First-principles data

Fe2O3 (Cmc21) by r²SCAN+U -> largest local moment 3.63 μB, spontaneous magnetization 0.00 T, energy of the lowest non-ferromagnetic order relative to the ferromagnetic state -334 meV per magnetic atom [observed: Fe2O3 (α, corundum, R-3c): ordered moment = 5 μB (for Fe); Fe2O3 (γ): saturation magnetisation = 0.52 T (298 K)]
GeV4S8 (F-43m, cubic) by r²SCAN (remark: the magnetic order is undecided) -> largest local moment 1.38 μB, spontaneous magnetization 0.00 T [observed: ordered moment = 0.5 μB (for V, neutron diffraction)]